Simulation summary

Q: What does DFT-r2SCAN give for SrIrIn6 (Pmma, orthorhombic) (remark: metallic, and in good metals electrons carry most of the heat)?
A: The bulk over shear modulus is 2.08, the longitudinal sound speed is 3.53 km/s, the transverse sound speed is 1.91 km/s, the mean sound speed is 2.13 km/s, the Debye temperature is 218 K and the minimum lattice thermal conductivity is 0.48 W/(m K).

Q: What does DFT-r2SCAN give for Ta8WMo2 (C2/m)?
A: The interband ε2 (0.5 eV) is 100, the interband ε2 (0.75 eV) is 56, the interband ε2 (1 eV) is 35, the interband ε2 (1.25 eV) is 23, the interband ε2 (1.5 eV) is 17 and the interband ε2 (2 eV) is 19.